Calculated properties

crystal  symmetry  method  remark  energy of mixing from TaS2 and TaSe2 in the R-3m structure [meV/atom]
ordered TaSe0.75S1.25  Cm, no. 8  PET-MAD-S 1.6 (machine-learned potential)  doubtful: it includes the strain energy of another functional's geometry  1.787